DFT results

orthorhombic ScSr2GeS5 (Cmc2_1)
functional: r2SCAN meta-GGA
electron occupation of the 3d subshell per scandium atom: 1.6
electron occupation of the 4s subshell per germanium atom: 1.5
centre of gravity of the occupied Ge 4s states with respect to the Fermi energy: -9.67 eV
electron occupation of the 4p subshell per germanium atom: 2.1
electron occupation of the 3p subshell per sulfur atom: 5.0
centre of gravity of the occupied S 3p states with respect to the Fermi energy: -4.01 eV

rhombohedral In2Mg3 (R-3m)
functional: r2SCAN meta-GGA
ρλ product along the least favorable axis: 12.4 ×10⁻¹⁶ Ω m²